When orthorhombic hafnium tin selenide Hf2SnSe6 (Immm) is calculated with SevenNet-0 (machine-learned potential) (remark: doubtful: it relaxed to a cell whose proportions differ from the given one's by over 8%), the frequency of the lowest Γ-point optical mode (negative values denote imaginary frequencies) is 33.31 cm^-1. We ran PBEsol+D3 on rhombohedral BiSbSe2Te (R3m) and found that its frequency of the lowest Γ-point optical mode (negative values denote imaginary frequencies) is 59.03 cm^-1. When AuAg2Sn (Fm-3m) is calculated with PBEsol, the frequency of the lowest Γ-point optical mode (negative values denote imaginary frequencies) is 84.22 cm^-1. We ran GFN1-xTB (tight binding) on zinc-blende InAs (F-43m) (-0.8% biaxial strain in the (001) plane) and found that its frequency of the lowest Γ-point optical mode (negative values denote imaginary frequencies) is 229.5 cm^-1. When alpha-LiAlO2 (R-3m) is calculated with SevenNet-0 (machine-learned potential), the frequency of the lowest Γ-point optical mode (negative values denote imaginary frequencies) is 226.9 cm^-1. When trigonal strontium aluminum silicide SrAl2Si2 (P-3m1) (uniaxial strain ∥ [0001]: +2%) is calculated with PBEsol, the frequency of the lowest Γ-point optical mode (negative values denote imaginary frequencies) is 106.5 cm^-1. When trigonal hafnium zirconium vanadium nitride HfZrVN3 (P3m1) is calculated with SevenNet-0 (machine-learned potential), the frequency of the lowest Γ-point optical mode (negative values denote imaginary frequencies) is 43.61 cm^-1. When a nanosheet of TaSe2 (tantalum(IV) selenide) is calculated with optB86b-vdW, the frequency of the lowest Γ-point optical mode (negative values denote imaginary frequencies) is 143.2 cm^-1. When CdZnTe2 (R3m) (-2% biaxial strain in the (0001) plane) is calculated with PBE, the frequency of the lowest Γ-point optical mode (negative values denote imaginary frequencies) is 33.81 cm^-1. We ran r2SCAN on Si2N2O (Cmc21) (-3% biaxial strain in the (010) plane) and found that its frequency of the lowest Γ-point optical mode (negative values denote imaginary frequencies) is 205.6 cm^-1. When monoclinic strontium lead tin oxide Sr2PbSnO6 (C2/m) is calculated with SevenNet-0+D3(BJ) (machine-learned potential), the frequency of the lowest Γ-point optical mode (negative values denote imaginary frequencies) is 56.62 cm^-1. We ran PBE on PTaO4 (Cmcm) and found that its frequency of the lowest Γ-point optical mode (negative values denote imaginary frequencies) is -179.1 cm^-1. When RbO4Cl (F-43m) (on the lattice of CsO4Cl) is calculated with PBE, the frequency of the lowest Γ-point optical mode (negative values denote imaginary frequencies) is -59.14 cm^-1 and the average ε∞ is 1.938. When monoclinic indium scandium nitride In5ScN6 (Cm) is calculated with PET-MAD-S 1.6 (machine-learned potential), the frequency of the lowest Γ-point optical mode (negative values denote imaginary frequencies) is 84.45 cm^-1. We ran PET-MAD-S 1.6+D3(BJ) (machine-learned potential) on trigonal Te (P3121) (+0.75% biaxial strain in the (11-20) plane) and found that its frequency of the lowest Γ-point optical mode (negative values denote imaginary frequencies) is 84.65 cm^-1. When Ni3Si (Pm-3m) is calculated with r2SCAN, the frequency of the lowest Γ-point optical mode (negative values denote imaginary frequencies) is 211.6 cm^-1. We ran r2SCAN on trigonal intermetallic CoAl2 (P-3m1) and found that its frequency of the lowest Γ-point optical mode (negative values denote imaginary frequencies) is 177.9 cm^-1. We ran SevenNet-l3i5 (machine-learned potential) on PbTiO3 (Amm2) and found that its frequency of the lowest Γ-point optical mode (negative values denote imaginary frequencies) is 63.89 cm^-1. We ran PBE+U on ZrGeO4 (Cmmm) and found that its frequency of the lowest Γ-point optical mode (negative values denote imaginary frequencies) is 132.8 cm^-1. When monoclinic Al4As3Sb (Cm) is calculated with PBEsol, the frequency of the lowest Γ-point optical mode (negative values denote imaginary frequencies) is 57.18 cm^-1. When tetragonal CuSe (cupric selenide) (P42/mmc) is calculated with r2SCAN, the frequency of the lowest Γ-point optical mode (negative values denote imaginary frequencies) is 110.4 cm^-1. We ran r2SCAN on vacancy-ordered double perovskite cesium hexachloropalladate (fixed Cs2PdBr6 cell) and found that its frequency of the lowest Γ-point optical mode (negative values denote imaginary frequencies) is 39.26 cm^-1. When trigonal SbGaPAs (P3m1) is calculated with PET-OMat-S (machine-learned potential), the frequency of the lowest Γ-point optical mode (negative values denote imaginary frequencies) is 34.67 cm^-1. We ran SevenNet-l3i5 (machine-learned potential) on monoclinic bismuth gallium oxide BiGaO3 (C2/m) and found that its frequency of the lowest Γ-point optical mode (negative values denote imaginary frequencies) is 42.48 cm^-1.